YCuMoWO8 in P1 | DFT (r2SCAN) | average bond length from Mo to its 6 closest atoms 1.966 Å
YRh2Ga2 (100) surface in P4/nmm, 8.4 Å film | r2SCAN+SOC | vacuum work function 4.01 eV